Task: estimate the r2SCAN hyperfine tensors result for NV⁻ in diamond (ε = (+1.5, −0.5, 0)%, [¹³C] = 1.45%).
Answer: number of nuclear memory qubits per defect 0.584

Q: What does r2SCAN hyperfine tensors give for ClV⁺ in 3C-SiC at (0, 0, +1)% strain, 6.48% ¹³C and 0.5% ²⁹Si?
A: The number of nuclear memory qubits per defect is 0.906.